First-principles data

[rev-vdW-DF2] H₂ on the Ru(10-15) surface at a 2,3-dimethyl-1,3-butadiene precoverage of 1.8 molecules nm⁻², 1.69 nm² cell, dmbd: 2,3-dimethylbutadiene (remark: an adsorbed state may be short-lived; it may split as it lands): net Bader charge on the adsorbate = -0.12 e, work function change on adsorption = -0.03 eV, highest harmonic wavenumber of the adsorbate = 2054 cm-1